When BaGa2Br8 [P2/c] is calculated with r2SCAN+rVV10, the electrons per atom (filled shells, Ba 5p) is 6.0, the band centre from the valence band top (filled shells, Ba 5p) is -11.37 eV, the electrons per atom (filled shells, Ga 4s) is 0.9, the band centre from the valence band top (filled shells, Ga 4s) is -6.99 eV, the electrons per atom (filled shells, Ga 4p) is 1.6 and the electrons per atom (filled shells, Br 4p) is 5.4.

We ran r2SCAN on Ba2PtCu3Sb4 [No. 115] and found that its field gradient Vzz (Ba) is -1.57 ×10²¹ V/m², its field gradient's asymmetry (Ba) is 0.73, its quadrupole coupling size (Ba) is 8.96 MHz and its highest NQR line (Ba) is 4.86 MHz.

When LiTl2RuCl6 [No. 164] is calculated with r2SCAN+rVV10 shifted to the HSE06 gap, the calculated onset above band gap is 0.25 eV, the onset of direct absorption at 10 per μm is 3.18 eV, the direct absorption at 589 nm is 0.21 per μm and the efficiency of an ideal solar cell 0.5 μm thick by direct absorption is 8.0 %.

We ran r2SCAN on SnNb6S8 [No. 147] and found that its nearest neighbours (Nb–S) is 2.47 Å and its nearest neighbours (Sn–S) is 3.17 Å.

We ran r2SCAN+rVV10 on K3Ho3PaS8 [No. 166] and found that its sizes of spin moments without 4f moments (with spin-orbit coupling, Pa) is 0.87 μB.

When HfTiPd4 [C2/m] is calculated with r2SCAN, the colour CIELAB (L*) is 73, the colour CIELAB (a*) is 1, the colour CIELAB (b*) is -3 and the colour CIELAB (C*) is 3.

We ran r2SCAN shifted to the HSE06 gap on Li2ThGeSe4 [No. 10] and found that its refractive index at long wavelengths is 2.87, its electronic permittivity is 8.25, its refractive index at 589 nm is 3.24, its birefringence at long wavelengths is 0.250, its birefringence at 589 nm is 0.379 and its onset of direct absorption at 1 per μm is 2.44 eV.

We ran r2SCAN on TaVSn [No. 107] and found that its quadrupole coupling size (V) is 1.22 MHz, its highest NQR line (V) is 0.260 MHz, its field gradient Vzz (Sn) is -8.76 ×10²¹ V/m² and its field gradient's asymmetry (Sn) is 0.00.

We ran r2SCAN on Zr2CuAuIn2 [No. 6] and found that its states at Fermi level with spin-orbit coupling is 0.03 per eV per atom.

When Y8Pd2Zn [No. 12] is calculated with r2SCAN, the nearest neighbours (Y–Pd) is 2.77 Å and the nearest neighbours (Y–Zn) is 3.07 Å.

We ran r2SCAN on NiSn4 [No. 70] and found that its unscreened plasma energy of free electrons is 4.46 eV, its least unscreened plasma energy over polarisations is 4.24 eV, its lowest plasmon is 14.10 eV, its plasmonic quality −ε1/ε2 at 633 nm is 0.22, its sunlight absorbed by an opaque piece is 33 % and its daylight through a 10 nm film is 13 %.

We ran r2SCAN on SrCaAu [Pnma] and found that its interband ε2 (0.5 eV) is 58, its interband ε2 (0.75 eV) is 34, its interband ε2 (1 eV) is 23, its interband ε2 (1.25 eV) is 23, its interband ε2 (1.5 eV) is 21 and its interband ε2 (2 eV) is 10.